DFT results

Q: What does WC give for tetragonal CdTi2Mo in P4/mmm, #123?
A: The E_f is -0.15 eV/atom.

Task: estimate the HSE result for tetragonal NiAu2Si in I4/mmm, #139.
Answer: E_f 0.14 eV/atom

Task: estimate the PET-OMat-S (machine-learned potential) result for tetragonal In4Ga3AlP8 in P-4m2, #115.
Answer: E_f -0.33 eV/atom

Task: estimate the DFT-LDA result for Ba3SeO6 in R-3.
Answer: E_f -2.47 eV/atom

Task: estimate the GGA-PBEsol result for rhombohedral Zn7S2Se2Te3 in R3m, #160.
Answer: E_f -0.55 eV/atom

Q: What does r2SCAN+D3(BJ)-ATM give for trigonal HfSi2C3 in P3m1, #156?
A: The E_f is -0.23 eV/atom.

Task: estimate the PET-OMat-S (machine-learned potential) result for rhombohedral La6FeRuBi2 in R3m, #160.
Answer: E_f -0.47 eV/atom

Task: estimate the GAM result for orthorhombic PbS2 in Pbcn, #60 (remark: doubtful: it includes the strain energy of another functional's geometry).
Answer: E_f -0.20 eV/atom

Experiment gives HfSiO4 (hafnon (zircon structure), I41/amd) a formation enthalpy of -2050.6 kJ/mol (298 K, drop solution calorimetry).
Q: What does HSE give for HfSiO4 in P21/m (remark: doubtful: it includes the strain energy of another functional's geometry)?
A: The E_f is -3.17 eV/atom.

Q: What does DFT-LDA give for BeCd2Te3 in Cc?
A: The E_f is -0.34 eV/atom.

Task: estimate the r²SCAN result for tetragonal LaRuSi3 in I4mm, #107.
Answer: E_f -0.73 eV/atom

Task: estimate the GGA-PBEsol result for trigonal Al4PAsSb2 in P3m1, #156.
Answer: E_f -0.25 eV/atom